rev-vdW-DF2 run on HfNi₂Si₂ in I4/mmm, tetragonal, As substitutional on Si, substitution level 1/18 finished: near-Fermi-level density of states (DOS, window half-width ≈ 0.4 eV) = 0.520 states/eV per atom
r²SCAN run on CuCoSnSe4 in Imma finished: E_f = -0.36 eV/atom
LDA run on Pb2CdSe2Te in P-3m1, neutral Pb vacancy, 24-atom cell, from the pure elements (remark: doubtful: it includes the strain energy of another functional's geometry) finished: E_f = 2.21 eV
r²SCAN run on Heusler NbCo₂Al in Fm3̄m, cubic, Cd substitutional on Nb, substitution level 1/8 finished: substitution energy E_sub = 2.37 eV
PBEsol run on HfRuSi in Pnma, orthorhombic, (100) surface plane, 15.9 Å thin film finished: surface energy per unit area = 2.85 J/m^2
PBEsol run on Ca₆Pd₂Ge in P6̄2m, hexagonal, (101̄0) surface plane, 6.7 Å thin film finished: near-Fermi-level density of states (DOS, window half-width ≈ 0.2 eV) = 0.980 states/eV per atom
AM05 run on Rb₂PdH₆ in Fm3̄m, cubic, Cs substitutional on Rb, substitution level 1/8 finished: calculated widest band gap in the vicinity of the Fermi level = 3.494 eV, calculated ε(lowest unoccupied) − ε(highest occupied) = 3.494 eV
r²SCAN run on Sc₅GeSe₅ in C2/m, monoclinic, (100) surface plane, 5.7 Å thin film finished: average nearest-neighbor distance = 2.659 angstrom, film thickness (nucleus to nucleus) = 4.184 angstrom, shortest interatomic distance d_min = 2.583 angstrom